Formula	Case	Method	Remark	Isotropic ¹³C hyperfine coupling constant [MHz]	Axial component b of the carbon-13 hyperfine tensor (A∥ = a + 2b) [MHz]
4H-silicon carbide	N at an interstitial site complexed with N at an interstitial site (N_i–N_i), 4H polytype, charge +1, spin 1/2, about C1 symmetry, nucleus: C with 4 Si at 1.79 to 1.90 Å, 2.81 Å from the atom with the most spin	r²SCAN on HSE06 geometries	this charge is never the stable one; in a test radical the isotropic part was over 25% off the all-electron value	20.1	3.88